| crystal | case | theory | remark | transition-state energy relative to the initial state, excluding zero-point energy [eV] |
|---|---|---|---|---|
| F out-diffusion at Si-terminated TaSi2(10-12) | θ_F = 9.8 nm⁻² (10 atoms/cell), least-bound atom, IS: lowest minimum at depth 2.15–4.3 Å, FS: lowest subsurface minimum at depth ≤ 2.15 Å, rest of the adlayer still adsorbed | rev-vdW-DF2 | not checked against measurements; the layer reconstructs the surface, and other reconstructions may be lower; metastable, as a structure with a displaced host atom lies lower; the saddle leads to a state with a displaced host atom; not the effective barrier, as the route passes a lower minimum that would trap the atom | 0.80 |
| inward diffusion of fluorine at the Al-terminated (110) face of γ-TiAl | indices of the four-atom cell, the most weakly bound atom of an adsorbed layer of 4.4 F atoms/nm² (3 per cell), with the others left on the surface, from its most stable site up to 2.15 Å deep to that 2.15 to 5 Å deep | BEEF-vdW on rescaled rev-vdW-DF2 geometries | not checked against measurements; not the effective barrier, as the route passes a lower minimum that would trap the atom | 0.55 |
| outward diffusive transport of hydrogen at the stepped (211)-oriented Ir surface | θ_H = 15.1 nm⁻² (11 atoms/cell), least-bound atom, IS: lowest minimum at depth 2.15–4.3 Å, FS: lowest subsurface minimum at depth ≤ 2.15 Å, rest of the adlayer still adsorbed | rev-vdW-DF2 | not checked against measurements; not the effective barrier, as the route passes a lower minimum that would trap the atom | 0.23 |
| outward diffusion of phosphorus at the Ni-terminated δ-Ni2Si(100) surface | axes b < a < c, 1.9 P atoms/nm², from its most stable site up to 2.15 Å deep to that on the surface | r2SCAN+rVV10 on rescaled rev-vdW-DF2 geometries | not checked against measurements; a host atom moved far off its site; the highest saddle may be that of a move along the surface; the saddle leads to a state with a displaced host atom; not the effective barrier, as the route passes a lower minimum that would trap the atom | 0.49 |